According to r2SCAN+rVV10//rev-vdW-DF2, the reaction Ru(cymene)* → Ru(cyclo[C(CH(CH3)2)CHCHC(CH2)CHCH])* + H* on Ru(0001) (cymene: p-cymene) (remark: the same calculation in rev-vdW-DF2 missed its lab check) has an activation energy (Ea) relative to the adsorbed reactant state of 0.86 eV.
According to RPBE//rev-vdW-DF2, H elimination from adsorbed cyclo[C(CHC)CCHCHCH] to adsorbed cyclo[C(CHC)CCCHCH] plus adsorbed H on the Al-terminated RuAl(100) surface has an activation energy (Ea) relative to the adsorbed reactant state of 1.63 eV.
According to optB88-vdW//rev-vdW-DF2, the reaction CH2* → CH* + H* on Si-terminated MnP-type RhSi(011) (axes b < a < c) (remark: the same calculation in rev-vdW-DF2 missed its lab check) has an activation energy (Ea) relative to the adsorbed reactant state of 1.42 eV.
According to r2SCAN+rVV10//rev-vdW-DF2, scission of SiH2Cl2* into SiHCl2* and H* on the (011) face of IrSi terminated by Si (axes b < a < c) (remark: the same calculation in rev-vdW-DF2 missed its lab check) has an activation energy (Ea) relative to the adsorbed reactant state of 0.01 eV and an Ea,app (from the gas-phase reactant) of -0.51 eV.
At the r2SCAN+rVV10//rev-vdW-DF2 level, CCHCHCHC* → CHCHC* + CHC* on Al-terminated Al3Ti(110) (remark: the same calculation in rev-vdW-DF2 missed its lab check) shows an activation energy (Ea) relative to the adsorbed reactant state of 1.29 eV.
According to optB88-vdW//rev-vdW-DF2, the reaction cyclo[CH2CH2CH2CHCH]* → cyclo[CH2CH2CHCHCH]* + H* on Mo/Si-terminated tetragonal MoSi2(110) (remark: the same calculation in rev-vdW-DF2 missed its lab check) has an activation energy (Ea) relative to the adsorbed reactant state of 0.70 eV and an Ea,app (from the gas-phase reactant) of -0.43 eV.
At the rev-vdW-DF2 level, H elimination from cyclo[CH2CH2CH2CHCH2CH2CHCH]* on Cu(111) to give cod* + H* (cod: 1,5-cyclooctadiene) (remark: this method missed its lab check) shows an activation energy (Ea) relative to the adsorbed reactant state of 0.62 eV.
According to rev-vdW-DF2, the reaction MoCpCl2* → MoCpCl* + Cl* on Mo(110) (remark: this method missed its lab check; the saddle has no imaginary mode on a rigid slab; the saddle is mainly another motion than the bond's breaking) has an activation energy (Ea) relative to the adsorbed reactant state of 0.20 eV.
At the optB88-vdW//rev-vdW-DF2 level, the H-elimination step cyclo[C(CH2CH3)CH2CH2CH2CH]* → cyclo[C(CH2CH3)CH2CH2CHCH]* + H* on a CoAl(110) slab with Al/Co termination (remark: the same calculation in rev-vdW-DF2 missed its lab check) shows an activation energy (Ea) relative to the adsorbed reactant state of 0.29 eV and an Ea,app (from the gas-phase reactant) of -0.73 eV.
At the RPBE//rev-vdW-DF2 level, the elementary step Al(CH3)3Cl* → Al(CH3)2Cl* + CH3* on IrAl(110) with mixed Al/Ir termination shows an activation energy (Ea) relative to the adsorbed reactant state of 0.04 eV.
At the rev-vdW-DF2 level, the reaction N2* → 2 N* on Si-terminated TaSi2(10-12) (remark: this method missed its lab check) shows an activation energy (Ea) relative to the adsorbed reactant state of 0.95 eV and an Ea,app (from the gas-phase reactant) of 0.55 eV.
At the rev-vdW-DF2 level, the reaction SiH3* → SiH2* + H* on Si-terminated ZrSi2(021) (axes c < a < b) (remark: this method missed its lab check) shows an activation energy (Ea) relative to the adsorbed reactant state of 0.48 eV.